Pb incorporated on the Bi sublattice in BiCu2O4 (C2/c, No. 15) (1 in every 4 substituted) was studied in r2SCAN meta-GGA (remark: doubtful: two programs disagree under PBEsol), where its a-axis lattice constant equals 8.241 Å, its unit-cell parameter c equals 5.843 Å, its mean dopant-site bond length (CN = 8) equals 2.610 Å and its change in cell volume per atom equals 1.171 %.

Si incorporated on the Al sublattice (next to 5 Al) in Al6BaRh (P4/mmm, No. 123) (1 in every 24 substituted) was studied in PET-OMAD-S (machine-learned potential), where its substitutional energy equals -0.64 eV.

As2Au3La(100) surface (P-1, No. 2) (8.4 Å slab) was studied in DFT (PBEsol), where its density of states N(E) averaged over approximately EF ± 0.2 eV equals 0.237 states/eV per atom.

The (10-11) facet of Sm2O2S (samarium oxysulfide) (P-3m1, No. 164) (8.9 Å slab) was studied in DFT (PBEsol), where its theoretical band gap equals 0.00 eV.

Cd incorporated on the Ga sublattice in C2GaTa4Zn (P-6m2, No. 187) (1 in every 4 substituted) was studied in HSE06 hybrid DFT, where its density of states N(E) averaged over approximately EF ± 0.4 eV equals 0.289 states/eV per atom.

Within PET-MAD-S 1.6 (machine-learned potential), the (010) surface of PtGeSb (P21/c) (9.7 Å film) is found to have a γ_surf of 1.04 J/m^2.

Bi substituting for Pd in PdNiGe (P4/nmm) (1 in 8) was studied in LAK (remark: doubtful: it includes the strain energy of another functional's geometry), where its substitutional energy equals 3.79 eV.

Hf incorporated on the Y sublattice in IrSiY (Pnma, No. 62) (12.5% Hf-doped) was studied in r²SCAN+SOC, where its density of states N(E) averaged over approximately EF ± 0.4 eV equals 0.368 states/eV per atom.